Computed values

When gaseous Rh(PF3)4⁺ (singlet, cation of: tetrakis(trifluorophosphine)rhodium) is calculated with ωB97X-D3(BJ), the ZPE correction is 1.222 eV.
When gaseous RuH(CO)2⁻ (singlet, anion of: dicarbonylhydridoruthenium) is calculated with ωB97X-D3(BJ), the ZPE correction is 0.587 eV, the min. harmonic vib. freq. is 102 cm^-1 and the largest harmonic wavenumber is 2001 cm^-1.